DFT results

Calculations on a C atom (in a molecule with no bond to the surface; bonded to H, 2 C and Hf; one of 5 alike) of intact adsorbed HfCp(NMe2)3 on α-cristobalite SiO2(101) surface with 4.9 single silanol groups per nm² (adsorption density 0.61 nm⁻²) with r2SCAN on r2SCAN+rVV10 geometries yield a C Bader charge (ground state) of -0.14 e, a Bader charge on C in the core-hole state, including the charge of the hole of -1.30 e, an extra electrons in the adsorbate's Bader volumes with the core hole relative to the ground state (overestimate of charge transfer) of 0.06 and a range (max − min) of C 1s shifts over like atoms in the initial-state approximation of 0.17 eV. Calculations on a C atom (bonded to 3 H and C; one of 3 alike) of intact adsorbed tBuOH on Ru(0001), with a quarter layer of O in hcp hollows (2×2) (coverage 0.99 per nm²) with r2SCAN on r2SCAN+rVV10 geometries yield a C Bader charge (ground state) of -0.01 e and a range (max − min) of C 1s shifts over like atoms in the initial-state approximation of 0.20 eV.